Simulation summary

otherwise bare Si(001)-2×1, band of the Si-H stretch of SiH bonded to Ge and two Si (one mode per cell) at the reacting site before the step H* + H* → H2(g) (at the two atoms of one dimer (Si-H and Ge-H)), simulation cell of 2.4 nm² by DFT-PBEsol (remark: not checked against measurements; rough, from few k-points) => infrared intensity per cell, sum of the two in-plane polarizations 22 km/mol
bare α-quartz SiO2(0001), closed by siloxane bridges, band of the rock of CH3 bonded to C (mixed with the C-C stretch of CH3 bonded to C; the highest in wavenumber of 4 such; 4 modes per cell) at the reacting site after the step Hf(NEtMe)4 → Hf(NEtMe)3* + NEtMe*, simulation cell of 1.4 nm² by r2SCAN+rVV10 (remark: not checked against measurements; the product may have lower forms) => out-of-plane IR intensity per cell 3.9 km/mol
β-Si3N4(0001) functionalized with NH2 at 6.0/nm² and NH at 6.0/nm², band of the Si-C stretch of CH3 bonded to Si (mixed with the skeletal bend at Si bonded to C and three N; the higher in wavenumber of 2 such; one mode per cell) at the reacting site after the step N-H* + SiMe2(NMe2)2 → N-SiMe(NMe2)2* + CH4, simulation cell of 1.5 nm² by DFT-PBEsol (remark: not checked against measurements; the product may have lower forms) => out-of-plane IR intensity per cell 0.6 km/mol
H-terminated Ge(100)-(2×1) (one H per dimer atom), band of the antisymmetric C-H stretch of CH2 bonded to C and N (2 modes per cell) at the reacting site after the step Ge-H* + Hf(NEtMe)4 → Ge-Hf(NEtMe)3* + HNEtMe, simulation cell of 1.3 nm² by DFT-PBEsol (remark: not checked against measurements; the product may have lower forms; rough, from few k-points) => infrared intensity per cell, sum of the two in-plane polarizations 120 km/mol